AlIn2As3 [Cmc21] / PET-OMat-S (machine-learned potential) / transverse sound velocity vt of the polycrystalline aggregate 2.443 km/s / elastic Debye temperature θD 268.7 K
HfZrPdS6 [P1, triclinic] / PET-MAD-S 1.6 (machine-learned potential) / transverse sound velocity vt of the polycrystalline aggregate 2.049 km/s / elastic Debye temperature θD 240.3 K
Nb2Pt2S6TeSe [Cm] / r2SCAN+D3(BJ) / transverse sound velocity vt of the polycrystalline aggregate 2.150 km/s / elastic Debye temperature θD 260.9 K
CsRbOsO4 [I-4] / MACE-MPA-0 (machine-learned potential) / transverse sound velocity vt of the polycrystalline aggregate 0.884 km/s / elastic Debye temperature θD 98.65 K
MgZn2Al3Sb3Te3 [Cm, monoclinic] / PET-OMat-S+D3(BJ) (machine-learned potential) / transverse sound velocity vt of the polycrystalline aggregate 2.243 km/s / elastic Debye temperature θD 241.4 K
Hf2Ta3NbW2Si4 [Pm] / PET-OMAD-S (machine-learned potential) / transverse sound velocity vt of the polycrystalline aggregate 2.623 km/s / elastic Debye temperature θD 346.4 K
La2Cu3Pd3Ni4 [Cmmm, orthorhombic] / MACE-MPA-0 (machine-learned potential) / transverse sound velocity vt of the polycrystalline aggregate 2.373 km/s / elastic Debye temperature θD 312.1 K
BaSr2Cd6N6 [P-31m, trigonal] / PET-MAD-S 1.6 (machine-learned potential) / transverse sound velocity vt of the polycrystalline aggregate 2.671 km/s / elastic Debye temperature θD 343.9 K
Fe2PtPd [P4/mmm] / DFT (PBEsol) / transverse sound velocity vt of the polycrystalline aggregate 2.825 km/s / elastic Debye temperature θD 396.1 K
Ca2LaYAl4Si4 [C2/m] / SevenNet-0 (machine-learned potential) / transverse sound velocity vt of the polycrystalline aggregate 2.635 km/s / elastic Debye temperature θD 312.8 K
ZnCuO2 [P4/mmm, tetragonal] / vdW-DF3-opt2 / transverse sound velocity vt of the polycrystalline aggregate 2.792 km/s / elastic Debye temperature θD 440.8 K
Co4Hf2SiGe3 [Amm2, orthorhombic] / SevenNet-l3i5 (machine-learned potential) / transverse sound velocity vt of the polycrystalline aggregate 2.019 km/s / elastic Debye temperature θD 279.8 K
IrCo2NiGa4 [R-3m] / DFT (PBEsol) / transverse sound velocity vt of the polycrystalline aggregate 2.381 km/s / elastic Debye temperature θD 346.1 K
La4Ir8Si3Ge5 [C2, monoclinic] / PET-MAD-S 1.6 (machine-learned potential) / transverse sound velocity vt of the polycrystalline aggregate 2.130 km/s / elastic Debye temperature θD 270.1 K
Bi3Sb5P6Se2 [Cm] / PET-OMat-S (machine-learned potential) / transverse sound velocity vt of the polycrystalline aggregate 1.651 km/s / elastic Debye temperature θD 184.8 K
TaWAs2 [Amm2, orthorhombic] / PET-OMAD-S (machine-learned potential) / transverse sound velocity vt of the polycrystalline aggregate 2.367 km/s / elastic Debye temperature θD 312.3 K